With r2SCAN+rVV10, we obtain for a surface O atom (bonded to 3 Al, and to In of the adsorbate; 0.2 Å below the adsorbate-free surface's top heavy atom; one of 3 alike) beside reacted InMe3 (split into CH3In (on O) and 2 × CH3 (on Al)) on bare, unpassivated (0001) surface of the α polymorph of Al2O3 (coverage 0.73 per nm²) (remark: other products may be lower) a minimum O–Al bond length of 1.78 Å, an O-Al bond length (max) of 1.98 Å and a bond length between surface O and adsorbate In of 2.17 Å.